Simulation summary

- bilayer of α-In$_{2}$Se$_{3}$-type Al$_{2}$Te$_{3}$ (fourfold side up) on α-In$_{2}$Se$_{3}$-type Al$_{2}$Te$_{3}$ (fourfold side down) sliding from AbBcA BaCcB to AbBcA CbAaC stacking, site order: bottom to top, uppercase = anion: optB86b-vdW (remark: the same calculation in r2SCAN+rVV10 missed its lab check; sensitive to the choice of valence shells) shear DW width (FK model) 3.84 nm